Simulation summary

aqueous-phase scission of the aluminum–nitrogen bond in Al(OH)2(H2O)-NHAl(OH)2(H2O) (a molecular model for AlN) by the HF2⁻ ion (explicit solvation by 3 further H2O, 1 mol dm⁻³ etchant, mechanism in which the metal first coordinates the new ligand) was studied in DLPNO-CCSD(T)/CBS//B3LYP-D4 plus ωB97M-V/SMD solvation (remark: this method missed its lab check; the metal has fewer neighbors than in many solids, so may react far more easily than its film; the metal may hold too few waters; ωB97M-V's barriers on metals are below measured ones; forms with a further bridge, which can be much lower, were left out), where its Gibbs free energy barrier at 25 °C (largest rise from the reactants or any preceding minimum) equals 40.5 kJ mol⁻¹ and its log10 of the reaction rate per bond in 1/s from the Eyring equation at 25 °C with 1 M etchant equals 5.7. the reaction of WBr5(g) with 5 SiH(CH3)3(g) to give W(s), 5 SiBr(CH3)3(g) and 5/2 H2(g) was studied in optB88-vdW//rev-vdW-DF2 (remark: this method missed its lab check, putting depositions too far uphill), where its E_elec(products) − E_elec(reactants) equals -3.81 eV, its ΔG_rxn (200 °C, each gas at 1 bar) equals -4.50 eV, its ΔG_rxn (300 °C, each gas at 1 bar) equals -4.62 eV and its ΔG_rxn (400 °C, each gas at 1 bar) equals -4.76 eV. Within HSE06 on r2SCAN+rVV10 geometries, polar orthorhombic (Pca21) Hf0.5Zr0.5O2 with Sc on 9.38% of the cation sites and V on 9.38% of the cation sites (no applied stress, one quasirandom Hf13Zr13Sc3V3O64 supercell, single-domain homogeneous reversal by way of the T phase (P4_2/nmc)) is found to have a calculated band gap (at the transition state) of 3.49 eV. Within PBEsol, the band of the O-H stretch of hydrogen-bonded OH bonded to two Al (one mode per cell) at the reacting site after the step O-H* + O-Hf(OH)3* → (O)2Hf(OH)2* + H2O (earlier: HfCl4 binds at O-H and loses Cl as HCl, then H2O replaces the grafted group's Cl with OH, releasing HCl (three times)) on hydroxyl-terminated α-Al2O3(0001) (15.3 μ-OH/nm²) (1.4 nm² supercell) (remark: not checked against measurements; the product may have lower forms; rough, from few k-points) is found to have a per-cell infrared absorption intensity summed over x and y in the surface plane of 630 km/mol. Within PBEsol, the band of the symmetric N-H stretch of weakly hydrogen-bonded NH2 bonded to Si (4 modes per cell) at the reacting site before the step N-H* + HfCl4 → N-HfCl3* + HCl on β-Si3N4(0001) with surface densities of 6.0 nm⁻² for NH2 and 6.0 nm⁻² for NH (1.5 nm² supercell) (remark: not checked against measurements; rough, from few k-points) is found to have a per-cell infrared absorption intensity summed over x and y in the surface plane of 950 km/mol. Within r2SCAN ΔSCF, an O atom (bonded to 1 Ti at 1.95 Å and 2 Zr at 1.99 to 2.49 Å; 2.8 Å from the defect's centre; 2.0 Å into the monoclinic ZrO2(010) from the electrode's outer plane) at F on N's site (in the electrode's outer plane) in a stack of MIM structure with a monoclinic ZrO2(010) dielectric, TiN(001) electrodes and 5.5 × 10¹⁴ cm⁻² of excess O (remark: atoms' shifts narrowly missed their lab check; one small model of the interface; the oxide's binding energies are probably too high) is found to have an O 1s CEBE (zero at EF, scale calibrated to one measured line) of 529.65 eV. H2 adsorbed on Al/Ir-terminated IrAl(110) precovered with 3.9 Al per nm² (1.02 nm² cell) was studied in RPBE//rev-vdW-DF2 (remark: the same calculation in rev-vdW-DF2 missed its lab check on clean surfaces), where its surface binding energy of the adsorbate, Eb (negative if bound) equals 0.01 eV. Within LAK on r2SCAN geometries, an O atom (bonded to 3 In and 1 Zn; 3.82 Å from the defect) at an O vacancy holding one H (charge -1; as H on metal; the missing O was bonded to 1 In and 3 Zn; nearest metals Zn at 1.9 Å, Zn at 2.0 Å, Zn at 2.1 Å, In at 2.2 Å and Zn at 3.1 Å) in non-crystalline In-Zn oxide of metal composition In:Zn = 1:3 (remark: such values missed their lab check; a learned potential made the glass; it may ionize in a larger cell; metals trap two of the electrons, and in HSE06 such forms are almost never as stable as charge +1) is found to have a ¹⁷O C_Q of 2.31 MHz. Interstitial H next to interstitial O in bixbyite In2O3 [Ia-3] (net spin 1 μB at charge +2 and 0 μB at charge +1, in a metastable form at charge +2) was studied in r²SCAN (remark: the pair isn't bound at some charges; one charge would lose its carrier to a band; from an extrapolated curve; such values missed their lab check), where its ΔE_rel at q = +2, initial geometry q = +1 equals 0.72 eV and its Huang-Rhys parameter for charge state +2, from the relaxed geometry of charge state +1 equals 26. rutile TiO2 with 1 Ti replaced by Mg and 1 oxygen vacancy in a supercell of 8 formula units (most energetically favorable configuration examined, (101) film epitaxially constrained to the IrO2 lattice, symmetry P1, ideal rutile parent-cell axes) was studied in r2SCAN+rVV10 (remark: not checked against measurements; for one orientation of the dopants; the film keeps a shear from its dopants' order; undoped rutile TiO2 comes out much too soft; includes local shifts around the defects), where its point-charge polarization with formal ionic charges equals 14.5 μC/cm². Within ωB97M-V//ωB97X-D3(BJ), the gas-phase abstraction Mo((CH3)3CN)2Cl2 + CH3 → Mo((CH3)3CN)2Cl + CH3Cl (remark: this method missed its lab check on activation energies) is found to have an enthalpy barrier at 298 K with respect to the free reactants on the doublet potential energy surface of 87.3 kJ mol⁻¹. Within RPBE//r2SCAN+rVV10, the reaction 1/2 H2(g) → H(surface) on wurtzite ZnO(10-10) with 8.9 H/nm² adsorbed on the bare surface (surface unit cell of 1.34 nm²) (remark: not checked against measurements) is found to have a mean ΔE_rxn from 6.0 nm⁻² up to this coverage of -0.16 eV. A nearest-neighbor Be_Ga–Fe_Ga pair in wurtzite gallium nitride (charge -1, spin 5/2, about C1 symmetry, nucleus: Ga with 4 N at 1.93 to 1.97 Å, 3.12 Å from the atom with the most spin, mean of 2 alike) was studied in HSE06 (remark: the isotropic part lacks core polarization), where its smallest-magnitude principal value of the ⁶⁹Ga hyperfine tensor equals 7.46 MHz, its intermediate-magnitude principal value of the ⁶⁹Ga hyperfine tensor equals 8.39 MHz and its largest-magnitude principal value of the ⁶⁹Ga hyperfine tensor equals 11.2 MHz. An O atom (bonded to 2 Ga and 2 Zn; to 1 Ga and 2 Zn without the defect; 3.35 Å from the defect) at interstitial H (charge +1; as a hydroxyl; nearest metals Ga at 2.4 Å, Zn at 2.4 Å, Ga at 2.7 Å, Ga at 2.7 Å and Zn at 2.9 Å) in non-crystalline Ga-Zn oxide of metal composition Ga:Zn = 1:1 was studied in r²SCAN (remark: not checked against measurements; a learned potential made the glass; includes a lasting rearrangement of the glass; without the cell's charged background, about 0.2 eV higher per unit of positive charge; with the core hole its sign may differ), where its initial-state chemical shift of the O 1s binding energy from its mean in the defect-free film equals 0.01 eV and its O 1s binding energy shift without final-state effects, relative to the same atom in the absence of the defect equals 0.17 eV. Within ωB97M-V/SMD//B3LYP-D4 with no outer waters, aqueous-phase [Ce(C6H6NO6)(H2O)5] (distorted capped square antiprismatic, doublet, ligand bound by 1 amine N and 3 carboxyl O; ligand, in any protonation state: nitrilotriacetate) is found to have a lowest Wiberg bond index (WBI) among the Ce–carboxyl O bonds of 0.40, a largest Wiberg bond index between Ce and a carboxyl O of the ligand of 0.42, a WBI(Ce–N_amine) of 0.25, a lowest Ce–H2O bond order (Wiberg) of 0.23 and a highest Wiberg bond index (WBI) between Ce and a coordinated water molecule of 0.27. Interstitial Ga in zinc-blende GaAs [F-43m] (in its lowest form at each charge) was studied in r²SCAN, where its relaxation volume in charge state +1 with the Fermi level at the valence band maximum equals 21.0 Å³, its ΔV_rel (q = +1, EF = EC) equals 38.7 Å³, its ∂E^f/∂ε_biax, (001) plane, tensile ε > 0, q = +1, EF = VBM equals -109 meV/% and its first derivative of the defect formation energy with respect to tensile strain, [110] uniaxial stress, q = +1, Fermi level pinned at the top of the valence band equals -53 meV/%. A nearest-neighbor Mg_In–P_In pair in ZB indium phosphide (charge +1, atom: Mg with 4 P at 2.48 to 2.63 Å, part of the defect) was studied in r2SCAN ΔSCF (remark: such values missed their lab check, which had only other elements; one k-point can split like atoms by about 0.3 eV; the frozen core may make Mg's shifts 10 to 20% too large), where its Mg 2p XPS chemical shift vs. Mg on the In site (q = -1) equals 0.69 eV, its Mg 2p initial-state CLS vs. Mg_In (q = -1) equals 0.69 eV and its core-hole screening contribution to the Mg 2p binding-energy shift with respect to substitutional Mg_In with charge -1 equals 0.00 eV. gaseous ScOBr (name: bromooxoscandium) was studied in binary-encounter-Bethe (BEB) theory on G0W0 levels//ωB97X-D3(BJ) (remark: not checked against measurements), where its maximum total electron ionization cross section σ_max equals 10.3 Å² and its incident electron energy at maximum ionization cross section equals 70 eV. Within r2SCAN ΔSCF on HSE06 geometries, an N atom (bonded to 1 Si at 1.88 Å and 3 Ga at 1.91 to 1.97 Å; bonded to the added Si; 1.5 Å into the GaN from the interface at the Ga face (0001) of GaN) at a Ga dangling bond (backed by three N) with Si in place of the Ga (charge 0; 0.6 Å into the GaN from the interface at the Ga face (0001) of GaN) in a stack of SiO2/GaN structure with polar interfaces (remark: atoms' shifts narrowly missed their lab check; one small model of the interface) is found to have a defect-induced shift in the N 1s binding energy of the same atom of 0.14 eV. A Zn atom (bonded to 4 O at 1.93 to 2.14 Å) in non-crystalline In-Zn oxide of metal composition In:Zn = 1:5 (pristine structure from quench run 5) was studied in LAK on r2SCAN geometries (remark: such values missed their lab check; a learned potential made the glass), where its ⁶⁷Zn quadrupole coupling C_Q (eQV_zz/h) equals 31.6 MHz. the H2* → 2H* step on Ir(211) precovered with hexafluoroacetylacetonate (hfac) at 2.2 per nm² (1.82 nm² cell, hfac: hexafluoroacetylacetonate) was studied in r2SCAN+rVV10//rev-vdW-DF2 (remark: the same calculation in rev-vdW-DF2 missed its lab check on clean surfaces' barriers; it may split as it lands; the saddle is mainly another motion than the bond's breaking), where its activation energy from the adsorbed reactant equals 0.02 eV. an N vacancy near the Si3N4/polar-GaN interfaces (2.2 Å deep in a-Si3N4 on N-face GaN (000-1), interface 2, 3 Si neighbours) was studied in HISS (remark: one site in one model; a metastable level in HSE06; a nearby site is lower; a lower state of another sort isn't counted; its rebonding leaves an atom further out short of a bond; not converged with the cell's size; the same calculation in HSE06 missed its lab check), where its ε(+3/+2) − E_VBM, GaN equals 2.16 eV. Within HSE06-D3(BJ), the band of the rock of CH3 bonded to Si (mixed with the antisymmetric Si-C stretch of CH3 bonded to Si; the 2nd highest in wavenumber of 3 such; one mode per cell) at the reacting site after the step SiMe3(NMe2) → SiMe3* + NMe2* on bare (100) facet of MgO (1.4 nm² supercell) (remark: such values missed their lab check in r2SCAN+rVV10; the product may have lower forms) is found to have an ω_harm of 796 cm^-1. Within r²SCAN, an O atom (bonded to 1 In, 2 Ga and 1 Zn; 3.89 Å from the defect) at interstitial H (charge +1; as a hydroxyl; nearest metals In at 2.5 Å, Ga at 2.5 Å, In at 2.6 Å, In at 2.7 Å and Zn at 2.8 Å) in amorphous InGaZnO_x (In/Ga/Zn molar ratio 3/1/2) (remark: such values missed their lab check; a learned potential made the glass) is found to have a ¹⁷O C_Q of 2.95 MHz and an asymmetry parameter of the nuclear quadrupole interaction of 0.57.